Calculated properties

1. Cs3Ag3P2 (space group R-3m): r2SCAN+rVV10 energy of formation -0.41 eV/atom
2. CaLaAs (space group I4/mmm): r2SCAN+rVV10 energy of formation -1.16 eV/atom
3. CaO₄H₄(O₂) (space group P1̄): r2SCAN energy of formation -0.93 eV/atom
4. Na₅Ir₃O₁₂ (space group R3̄): r2SCAN energy of formation -1.09 eV/atom
5. HfZrSiO₆ (space group C2): PBE energy of formation -3.19 eV/atom
6. CsLuHf₂O₆ (space group Cmcm): r2SCAN+rVV10 energy of formation -3.50 eV/atom
7. PtPb₂I (space group R3̄m): r2SCAN energy of formation -0.34 eV/atom
8. U₃TaN₄ (space group I4/mmm): r2SCAN energy of formation -1.39 eV/atom
9. C₂H₂N₂Se (space group Cmcm): r2SCAN+D4 energy of formation 0.21 eV/atom
10. B₄SeS₃ (space group Pm): r2SCAN+rVV10 energy of formation -0.41 eV/atom
11. CeMgF₆ (space group P4₂/m): r2SCAN+U energy of formation -3.90 eV/atom
12. Dy2GeTe (space group P63/mmc), no spin: PBE energy of formation -1.19 eV/atom
13. Ni20B6As3 (space group Fm-3m): r2SCAN energy of formation -0.21 eV/atom
14. Gd₃TlB₄ (space group P6̄m2): r2SCAN energy of formation -0.47 eV/atom
15. AgCuSe (space group Pnma): r2SCAN+rVV10 energy of formation -0.11 eV/atom
16. La₃Os₂O₁₀ (space group C2/m): r2SCAN energy of formation -2.54 eV/atom